Simulation summary

r2SCAN+rVV10 gives GaSeCl in Pnnm, orthorhombic a hole mass in the heaviest direction of 3.67 mₑ, a holes' distance to the next band at their edge of 0.02 eV, an electrons' least distance to the next band, among the states near their edge of 0.37 eV, a holes' least distance to the next band, among the states near their edge of 0.00 eV, a distance from the electrons' edge to the other spin's of 0.00 eV and a distance from the holes' edge to the other spin's of 0.00 eV.
DFT-r2SCAN predicts that Ac<sub>3</sub>GaO<sub>6</sub> in Cmc2<sub>1</sub>, orthorhombic has a hole mass in the heaviest direction of 16.55 mₑ, a holes' distance to the next band at their edge of 0.09 eV, an electrons' least distance to the next band, among the states near their edge of 1.35 eV, a holes' least distance to the next band, among the states near their edge of 0.01 eV, a distance from the electrons' edge to the other spin's of 0.00 eV and a distance from the holes' edge to the other spin's of 0.00 eV.